| Crystal | Symmetry | System | Theory | Remark | Result |
|---|---|---|---|---|---|
| amorphous-phase Si$_4$O$_5$N$_2$ | - | reaction Si-O + HF → Si-F + H-O of one molecule with one Si-O bond, min. found across such bonds | rev-vdW-DF2 on r²SCAN+rVV10 geometries | the same calculation in r2SCAN+rVV10 missed its lab check on reaction energies; a learned potential made the glass; the attacked bond doesn't fully break | reaction energy ΔE referenced to the isolated molecule and the bare glass, negative if favorable -1.28 eV |
| CuBaN | C2/c | structure optimized with r2SCAN, axes chosen so that a > c > b | PBEsol + Boltzmann transport with a constant relaxation time | the same calculation in r2SCAN missed its lab check on Hall coefficients for a constant mean free path; its Fermi surface is small, so slight doping could change this greatly; it has a gap, or nearly one, in some functional, so may be no metal; so anisotropic that a polycrystal's value can lie far from the mean | low-field ordinary Hall constant at 295 K, averaged over field directions (positive if hole-like) -717 ×10⁻¹⁰ m³/C |